DFT results

| crystal | symmetry | case | method | remark | result |
|---|---|---|---|---|---|
| clean (-111)-oriented monoclinic HfO2 surface | - | adsorbed product of the step HfCl3* → HfCl2* + Cl* (earlier: HfCl4 dissociates at its bond to Cl), coverage 0.76 × 10¹⁴ cm⁻² | r²SCAN on r²SCAN+rVV10 geometries | the product may have lower forms | adsorption-induced vacuum level shift ΔE_vac (relative to the surface without adsorbate) 1.07 eV |
| gaseous Si(NEtMe)(OMe)3 | - | name: (ethylmethylamino)trimethoxysilane | ωB97M-V without VV10//ωB97X-D3(BJ) | not checked against measurements | mean electronic polarisability at zero frequency 17.4 Å3 |
| atomic Cu incorporated interstitially in a-C:H ([H] = 36 at.%) | - | charge -1, Fermi level at the gap centre, ⟨lowest-energy site⟩ averaged over the simulation cells | DD-PBE0 on r²SCAN geometries | not checked against measurements; the glass is a bond-switching model; the glass settled further in some cells | E_sol (ref. free Cu atom) -0.22 eV |
| Be–Au pair (neutral atoms, isolated) | - | lowest electronic state found, relative to the separated-atom limit | scalar-relativistic LDA | not checked against measurements | E_int at R = 1 Å 38.74 eV; E_int at R = 1.1 Å 23.15 eV; E_int at R = 1.2 Å 13.39 eV; E_int at R = 1.3 Å 7.152 eV; E_int at R = 1.4 Å 3.116 eV; E_int at R = 1.5 Å 0.503 eV |
| pristine tungsten (110) substrate | - | C atom (in C8H24N4Ta; bonded to 3 H and N; C-N 1.46 Å) of reacted Ta(NMe2)5 (split into C8H24N4Ta (on W) and C2H6N (on W)), coverage 0.88 × 10¹⁴ cm⁻² | r²SCAN ΔSCF on r²SCAN+rVV10 geometries | its lab check passed, but had no case like this; other products may be lower | C 1s core-level binding energy relative to E_F (calibrated against one experimental peak) 285.58 eV |
| Si | Fd-3m | ordered alloy with Ge on 1 of 32 Si sites, neutral Si31Ge cell of symmetry I-43m, in tension along [111], other stresses relaxed | DFT-r2SCAN | - | transverse strain along [1-10] at 15% tensile strain -1.5 %; transverse strain along [1-10] at 17.5% tensile strain -1.6 %; transverse strain along [1-10] at 20% tensile strain -1.7 %; transverse strain along [1-10] at 22.5% tensile strain -1.7 % |
| gas-phase reaction AlH2(NEtMe) → AlH(NEtMe) + H | - | - | a collision-limit estimate on r²SCAN-D4//PBE0-D3(BJ) | not checked against measurements | upper limit of log10 k∞ (k∞ in s⁻¹) at 200 °C -21.1; upper limit of log10 k∞ (k∞ in s⁻¹) at 300 °C -14.6; upper limit of log10 k∞ (k∞ in s⁻¹) at 400 °C -10.0 |
| amorphous SiO2 slab with an areal density of 4.1 OH per nm² | - | etch step (*O)2SiF(OH) + HF(g) + HF(g) → (*O)SiF2(OH) + *OH + HF(g) (HF breaking the Si-O back bond, with a second HF as the proton's relay), initial bond lengths at one Si site: Si–F 1.59 Å, Si–O 1.59, 1.61, 1.63 Å, cell area 1.45 nm² | transition-state theory on ωB97M-V//r²SCAN+rVV10 with a CCSD(T) cluster correction | r2SCAN+rVV10 missed its lab check on barriers; one patch of a glass that a learned potential made; one site of one small amorphous model; the reference surface relaxed to a lower form; the surface is metastable, as it has a lower form | log10 of the kinetic constant in s⁻¹ for the adsorbed molecule passing over the barrier at 25 °C -5.3; log10 of the kinetic constant in s⁻¹ for the adsorbed molecule passing over the barrier at 250 °C 1.8; log10 of the kinetic constant in s⁻¹ for the adsorbed molecule passing over the barrier at 600 °C 5.5 |
| gas-phase dissociation GeCl3(NMe2) → GeCl3 + NMe2 | - | - | ωB97M-V//ωB97X-D3(BJ) | not checked against measurements | bond strength (BDE, 0 K) 3.05 eV |
| amorphous InGaZnO4 with 6.9 OH per nm² | - | full inhibitor layer of (dimethylamino)trimethylsilane (bound by SiMe3(NMe2) + H* → SiC3H9* + C2H7N), 1.16 nm² cell, 3.4 molecules per nm² | r²SCAN+rVV10 | one patch of a glass that a learned potential made; the slab has a lower form | mean surface-adsorbate Si-O bond length 1.65 Å; mean Bader charge summed over the atoms of a molecule's largest adsorbed fragment 0.84 e; change in the cell's dipole moment from the uninhibited surface (positive if its positive end points outward) 0.00 e Å |
| zinc-blende InP | F-43m | O on P's site, net spin 0 μB at charge +1 and 1 μB at charge 0 | HISS | such values missed their lab check | luminescence band width at 0 K for capture of an electron by the defect with charge +1 0.14 eV; spectral width of the emission at T = 0 K (h⁺ capture, initial q = 0) 0.14 eV |
| the reaction Ru(C2H5)Cp(CO)2(g) + 5/2 N2H4(g) → Ru(s) + C2H4(g) + 5 HCN(g) + 2 CO(g) + 11/2 H2(g) | - | - | RPBE//rev-vdW-DF2 | this method missed its lab check, putting depositions too far uphill | reaction energy from total electronic energies 6.73 eV; Gibbs reaction energy at 200 °C, all gases at 1 bar each -1.77 eV; Gibbs reaction energy at 300 °C, all gases at 1 bar each -3.19 eV; Gibbs reaction energy at 400 °C, all gases at 1 bar each -4.61 eV |
| oxygen interstitial defect in a-In-Zn-O, In/Zn = 1/3 | - | at a site where it rests at charge 0 as a peroxide ion, with O bonded to Zn at 1.95 Å, In at 2.21 Å, and O bonded to Zn at 1.95 Å, Zn at 2.06 Å, Fermi level at the conduction band minimum, against ½O2 | DD-PBE0 | a learned potential made the glass; not checked against measurements, and a related check on crystals missed; one site in one model | E_form, charge state 0 0.55 eV |
| *CH3C(CH2)NH2 → *CH2C(CH2)NH2 + *H over Cu(111) | - | - | rev-vdW-DF2 | this method missed its lab check | activation energy from the adsorbed reactant 1.14 eV; energy of the activated complex relative to the reactant in the gas phase 0.29 eV |
| gaseous WF2(OH) | - | name: difluoro(hydroxo)tungsten | ωB97M-V without VV10//ωB97X-D3(BJ) | not checked against measurements; a ground state's spin is unsure | mean electronic polarisability at zero frequency 6.68 Å3 |
| amorphous InGaO_x (In/Ga = 3/1) | - | O atom (bonded to 3 In and 1 Ga; 3.35 Å from the defect) at an O vacancy holding one H (charge -1; as H on metal; the missing O was bonded to 2 In and 1 Ga; nearest metals In at 2.0 Å, In at 2.0 Å, In at 3.4 Å, In at 3.4 Å and In at 3.5 Å) | LAK on r²SCAN geometries | such values missed their lab check; a learned potential made the glass; metals trap two of the electrons, and in HSE06 such forms are almost never as stable as charge +1 | electric quadrupole coupling constant C_Q of the O-17 nucleus 1.69 MHz |
| an adatom of S on the Se face on free-standing monolayer MoSSe (Janus 2H) | - | - | r²SCAN+rVV10+SOC | such values missed their lab check | acceptor ionization energy (0/-) 1.97 eV; (0/-) CTL below the CBM -0.37 eV; defect level ε(0/-1) with respect to the vacuum level -3.85 eV |
| β-Si3N4 | - | As_Si, q = +1 | DFT-r2SCAN | - | As off-site displacement Δr 0.02 Å |
| wurtzite-structure AlN | - | (0001)-oriented film, +1% biaxial strain | r²SCAN+rVV10 | not checked against measurements | a-axis lattice parameter 3.135 Å; unit-cell dimension along the c axis 4.944 Å |
| H2* → 2 H* on H-precovered Mo(110) (8.0 H/nm²) | - | A = 1.12 nm² | rev-vdW-DF2 | not checked against measurements; it may split as it lands | reaction energy at infinite separation of the adsorbed species -0.99 eV |
| amorphous MoO3 slab with a surface OH density of 4.1 per nm², modeling the native oxide on molybdenum | - | reaction O-H* + MoOF4 → O-MoOF3* + HF, supercell area of 1.46 nm² | ωB97M-V//r²SCAN+rVV10 | not checked against measurements; one patch of a glass that a learned potential made; other bonds change too; the product isn't quite the equation's | ΔE, separated reactants → separated products 0.43 eV |
| K–Re pair (neutral atoms, isolated) | - | CM-frame energies, classical scattering off the repulsive wall of the lowest electronic state found | scalar-relativistic ωB97M-V | not checked against measurements | momentum transfer cross-section σ_mt at a collision energy of 100 eV 4.27 Å²; momentum transfer cross-section σ_mt at a collision energy of 300 eV 2.65 Å²; momentum transfer cross-section σ_mt at a collision energy of 1000 eV 1.45 Å²; momentum transfer cross-section σ_mt at a collision energy of 3000 eV 0.752 Å² |
| interstitial H near the interfaces of HfO2 on an interfacial SiO2 layer on Si(001) | - | d = 6.5 Å into Si from interface 1, upper SiO2/Si(001) face, 2-fold Si coordination for q = +1, 1-fold for q = -1 | DFT-HSE06 | one site in one model; its depth differs with its charge; this method missed its lab check | (+1/-1) charge transition level above the Si VBM 0.79 eV; CTL (+1/-1) depth below the Si CBM 0.34 eV; trap energy E_T − E_V for the +1/-1 transition, with respect to the a-SiO2 valence band 4.76 eV; trap depth below the conduction band of amorphous SiO2, +1/-1 transition 2.71 eV; trap energy E_T − E_V for the +1/-1 transition, with respect to the a-HfO2 valence band 4.00 eV; trap depth below the conduction band of amorphous HfO2, +1/-1 transition 1.55 eV |
| cubic SiC (3C, F-43m) with 3.12% of the carbon atoms replaced by arsenic (1.5×10²¹ cm⁻³) | - | periodically doped with neutral impurities, r2SCAN cell parameters from before doping, excluding SOC | TASK on r²SCAN geometries | the same calculation in HSE06 missed its lab check | m*_e,opt of the undoped host in the RBA at matched carrier density 0.348 m₀; unscreened plasmon energy of the undoped host at matched electron density in the rigid-band approximation (RBA) 2.45 eV |